Computed values

r2SCAN+rVV10 predicts that the reaction O-H* + O-SiH(NMe2)2* → (O)2SiH(NMe2)* + HNMe2 (later ligand exchange; following O-H* + SiH(NMe2)3 → O-SiH(NMe2)2* + HNMe2; the grafted Si is bonded to one O of the surface) on hydroxylated m-HfO$_{2}$(001) (7.6 bridging OH nm⁻²) (1.06 nm² cell) has a d(Si–O) of the new bond in the product of 1.64 Å. PBEsol ΔSCF on HSE06 geometries predicts that an O atom (bonded to 1 H at 0.96 Å, 1 Si at 1.67 Å and 1 Zr at 2.28 Å; bonded to the added H; 1.6 Å into the amorphous SiO2 from the interface) at interstitial H (charge +1; 2.0 Å into the amorphous SiO2 from the interface) in a stack of a-ZrO$_{2}$/a-SiO$_{2}$ stack (remark: atoms' shifts narrowly missed their lab check; one small model of the interface) has a contribution of final-state screening to the oxygen 1s XPS shift compared with the same atom without the defect of 0.93 eV. ωB97M-V/SMD//B3LYP-D4 gives Si–O bond scission by water in the low-k SiOCH cluster model Si(CH$_{3}$)(OH)$_{2}$–OSiH$_{3}$ under aqueous conditions (2 further explicit waters, in pure water, associative path) (remark: this method missed its lab check) an in vacuo electronic energy contribution to the free energy of activation at 25 °C of 53.6 kJ mol⁻¹, an implicit solvation term in ΔG‡ (25 °C) of 0.9 kJ mol⁻¹, a vibrational zero-point term in the activation Gibbs energy at T = 25 °C of 8.3 kJ mol⁻¹, a thermal enthalpy part of the Gibbs energy barrier at 25 °C of -9.8 kJ mol⁻¹ and a −TΔS‡ at 25 °C of 63.6 kJ mol⁻¹. ωB97M-V//ωB97X-D3(BJ) gives Cr(CO)$_{4}$(N$_{2}$)⁺ formation via neutral loss of CO from Cr(CO)$_{5}$(N$_{2}$)⁺ in the gas phase (remark: not checked against measurements; far from the other functionals; the double hybrid and the other functionals disagree; a ground state's spin is unsure) a ΔE of dissociation at 0 K of 1.02 eV. r2SCAN + transition-state theory predicts that H_i in a-In-Ga-Zn-O (In:Ga:Zn = 2:1:3) (162-atom sample no. 7) (remark: a learned potential made the glass; not checked against measurements) has a proton/deuteron diffusivity ratio (100 °C) of 2.1, a proton/deuteron diffusivity ratio (200 °C) of 1.8, a proton/deuteron diffusivity ratio (300 °C) of 1.7 and a proton/deuteron diffusivity ratio (400 °C) of 1.6. r2SCAN+rVV10 predicts that a gain peak (mostly the symmetric Si-H stretch of SiH3 bonded to Ge) in the infrared difference spectrum (after less before, reacting groups only, field normal to the surface, 20 cm-1 line width) of the step SiH4(g) → SiH3* + H* (at neighbouring atoms of two dimers in one row (bare Si and bare Ge)) on clean Si(001)-2×1 (2.4 nm² cell) (remark: not checked against measurements; the product may have lower forms) has an IR band strength gained per cell, quoted for a single line with the same peak height of 20 km/mol. DFT-PBEsol predicts that polar orthorhombic ZrO$_{2}$ (space group Pca2₁) (clamped to the polar phase's (011) plane at -2% biaxial strain, in its own lowest orientation) (remark: not checked against measurements) has a shortest axis of the pseudocubic unit cell of 5.058 Å, a median of the three pseudocubic lattice parameters of 5.062 Å and a largest pseudocubic lattice parameter of 5.152 Å. LAK with a full core hole on r2SCAN geometries predicts that an O atom (neighbours Ga at 1.98 Å (which has 5 O), In at 2.08 Å (5 O), In at 2.24 Å (6 O), Zn at 2.30 Å (5 O)) in amorphous InGaZnO$_{4}$ with a low mass density of 5.53 g cm⁻³ (defect-free, quenched sample 7, 1 eV broadening, energy scale calibrated to ZnO's measured peak) (remark: not checked against measurements; a learned potential made the glass) has an O K-edge XAS cross section at the maximum of the sole peak of 1.28 Mb.